Computed values

tetragonal Np3Si [I4/mmm, no. 139]
functional: r2SCAN
magnetization M: 0.00 Bohr magnetons per atom

monoclinic NbSe [C2/m, no. 12]
functional: r2SCAN+rVV10
E_f: -0.87 eV per atom

orthorhombic BiScTe3 [Pnma, no. 62]
functional: r2SCAN+rVV10
E_f: -0.82 eV per atom

K4NbB3N6 [Im-3m]
functional: r2SCAN
crystal density: 3.17 g/cm³
energy relative to competing phases: 399 meV atom⁻¹
atomisation energy per atom: 4.61 eV per atom

tetragonal Be7C2N2 [P-4m2, no. 115]
functional: r2SCAN
atomic volume: 6.8 A^3/atom

LiYTeS [R3m]
functional: r2SCAN+rVV10
bulk modulus B_0: 43 GPa

monoclinic Cr2Se2S [C2/c, no. 15]
functional: r2SCAN+rVV10
magnetization M: 1.20 Bohr magnetons per atom

trigonal KSr2Ti2OsO9 [P-3m1, no. 164]
functional: r2SCAN+U
shear modulus: 111 GPa
Young's modulus (Y): 279 GPa

rhombohedral BeCO3(01-12) [R-3c, no. 167]
functional: r2SCAN
remark: perhaps lowered by a distortion
E_surf: 0.34 J/m²

ScCo2Tl [Pmma]
functional: PBEsol
bulk modulus B_0: 101 GPa

orthorhombic B5O3N3(010) [Pmmn, no. 59]
functional: r2SCAN
ionization energy: 6.44 eV

orthorhombic V3PdAu2 [Pmmn, no. 59]
functional: r2SCAN
bulk modulus B_0: 136 GPa

rhombohedral Li2WTcO6 [R3, no. 146]
functional: r2SCAN+U
magnetization M: 0.00 Bohr magnetons per atom

BiIrO3 [Fd-3m]
functional: r2SCAN+rVV10
atomic volume: 13.2 A^3/atom

tetragonal VMoC [P4/nmm, no. 129]
functional: r2SCAN
magnetization M: 0.00 Bohr magnetons per atom

cubic Sc3O4 [Fd-3m, no. 227]
functional: r2SCAN
crystal density: 3.80 g/cm³
energy relative to competing phases: 107 meV atom⁻¹
atomisation energy per atom: 6.92 eV per atom
density of states at the Fermi level: 0.48 per eV per atom